First-principles data

Q: What does B2GP-PLYP-D3(BJ)//ωB97X-D3(BJ) give for gaseous Mo(CO)2 (name: dicarbonylmolybdenum) (remark: not checked against measurements; a ground state's spin is unsure)?
A: The vertical EA is 1.16 eV and the EA (adiabatic) is 1.35 eV.